DFT results

* monoclinic hafnium oxide (space group P2_1/c, #14), Lu–Ta defect pair (Lu(Hf)–Ta(Hf)), +1 charge state, S = 1/2, symmetry close to C1: DD-PBE0 on HSE06 geometries total hafnium spin population -0.03 electrons, total lutetium spin population 0.00 electrons, total oxygen spin population 1.04 electrons, total tantalum spin population 0.00 electrons
* hafnon (hafnium silicate), La–P defect pair (La(Hf)–P(Si)), q = +1, S = 1/2, approximately C_2v symmetry: PBEsol on HSE06 geometries (remark: not a gapped ground state in this method) total hafnium spin population -0.02 electrons, total lanthanum spin population 0.02 electrons, total oxygen spin population 1.02 electrons, total phosphorus spin population 0.00 electrons, total silicon spin population -0.01 electrons